Calculated properties

Within PBEsol ΔSCF on HSE06 geometries, an As atom (bonded to 1 Si at 2.42 Å, 1 Ga at 2.49 Å and 1 In at 2.67 Å; bonded to the added Si; 0.6 Å into the In0.5Ga0.5As from the interface) at a Ga dangling bond (backed by three As) with Si in place of the Ga (charge +1; spin moment 1 μB; 1.0 Å into the In0.5Ga0.5As from the interface) in a stack of Al₂O₃/In₀.₅Ga₀.₅As(110) stack (remark: atoms' shifts narrowly missed their lab check; one small model of the interface; the alloy is an ordered stand-in) is found to have an As 3d core-level shift in the initial-state approximation, with respect to the same atom in the absence of the defect of 0.62 eV and a final-state (screening) contribution to the As 3d binding energy shift relative to the same atom in the defect-free structure of -0.09 eV.